First-principles data

transition-state theory on rev-vdW-DF2 with r2SCAN+rVV10's prefactor predicts that a Ga adatom on bare GaN(10-10) (remark: the same calculation in r2SCAN+rVV10 missed its lab check on barriers) has a rate per path of hopping in the second easiest direction (25 °C) of 5.2e-05 s⁻¹, a rate per path of hopping in the second easiest direction (100 °C) of 0.13 s⁻¹, a rate per path of hopping in the second easiest direction (250 °C) of 920 s⁻¹ and a rate per path of hopping in the second easiest direction (400 °C) of 130000 s⁻¹. DFT-r2SCAN predicts that a Ga atom (bonded to 4 O; 3.15 Å from the defect) at an O vacancy (charge +2; the missing O was bonded to 2 In and 1 Ga; nearest metals In at 2.5 Å, In at 2.6 Å, Ga at 2.6 Å, Ga at 3.2 Å and Zn at 3.2 Å) in amorphous InGaZnO4 (cooled at 3 K/ps) (remark: such values missed their lab check; a learned potential made the glass) has a quadrupole coupling C_Q of ⁷¹Ga of 14.1 MHz and a field-gradient asymmetry η of 0.60. DFT-r2SCAN predicts that the hcp Ru (11-24)[1-100] symmetrical tilt grain boundary containing C (segregant areal density 1.55 nm^-2) (remark: this method missed its lab check) has a segregation energy from its most stable site in bulk Ru (negative if bound) (most stable site) of -1.43 eV. optB88-vdW//rev-vdW-DF2 predicts that Al/Ir-terminated IrAl(110) with adsorbed CHOH (remark: the same calculation in rev-vdW-DF2 missed its lab check) has a formation energy (against CH4(g), H2O(g) and H2(g)) of 1.08 eV. r2SCAN+rVV10//rev-vdW-DF2 gives the reaction Co(acac)2* → Co(CH3C(O)CHC(CH2)O)(acac)* + H* on Al/Co-terminated CoAl(110) (acac: acetylacetonate) (remark: this method puts whole depositions too far uphill; the program warned about an electronic state; may be bound too weakly, as this method favours another spin; the slab's lower magnetic state isn't used) a reaction energy (each species adsorbed separately) of -0.69 eV. ωB97M-V without VV10//ωB97X-D3(BJ) gives gaseous GeCl2(OtBu) (name: (tert-butoxo)dichlorogermanium) a dipole moment of 3.08 D. r2SCAN+rVV10 gives one Zn atom on free-standing monolayer 1H-MoS2 with Re in place of one Mo (where it lands) (remark: the spin state depends on the k-mesh) a Hirshfeld moment of Zn of 0.00 μB and a net spin moment of 1 μB. r2SCAN+rVV10 gives wurtzite GaN alloyed with Ca and Hf at 16.7% and 16.7% of the cation sites, respectively ((0001) film, equibiaxial strain +2%, one SQS realization (Ga32Ca8Hf8N48), single polarization domain) (remark: not checked against measurements) an elastic constant C11 of 231 GPa, an elastic constant C12 of 112 GPa, an elastic constant C13 of 103 GPa, an elastic constant C33 of 190 GPa and an elastic constant C44 of 75 GPa. r2SCAN+rVV10 gives an N atom (in C3CoNO4; bonded to O and Co, and to Si of the surface) of reacted Co(CO)3(NO) (inserted into a surface Si-Si bond) on Si(100)-(2×1), with one H on each dimer atom (coverage 0.85 per nm²) (remark: other products may be lower) a bond length N-O of 1.44 Å, a bond length N-Co of 1.78 Å, a bond length N-Si (to the surface) of 1.78 Å and a height above the adsorbate-free surface's top heavy atom of 1.2 Å. r2SCAN+rVV10 gives the reaction HI(g) → I(surface) + 1/2 H2(g) on initially bare Cu(111), after adsorbing 6.1 I per nm² (0.66 nm² cell) (remark: this method missed its lab check) a mean reaction energy (from zero up to this coverage) of -2.02 eV. DFT-PBEsol predicts that interstitial Cu in Ni2Al3 in P-3m1 (remark: not checked against measurements) has a formation energy relative to that of Cu's most stable site (extreme Ni-rich limit, where a native defect costs no energy) of 0.00 eV, a formation energy relative to that of Cu's most stable site (extreme Al-rich limit, where a native defect costs no energy) of 0.78 eV and a formation energy relative to that of Cu's most stable site (chemical potentials midway between their two extremes) of 0.32 eV. binary-encounter-Bethe (BEB) theory on Hartree-Fock orbitals with an ωB97M-V threshold predicts that gaseous ZnCl2(SMe2) (name: dichloro(dimethyl sulfide)zinc) (remark: not checked against measurements) has a total electron-impact ionization cross section at 70 eV of 17.6 Å², a total electron-impact ionization cross section at 100 eV of 17.1 Å², a total electron-impact ionization cross section at 200 eV of 13.6 Å², a total electron-impact ionization cross section at 500 eV of 8.18 Å² and a total electron-impact ionization cross section at 1000 eV of 5.04 Å².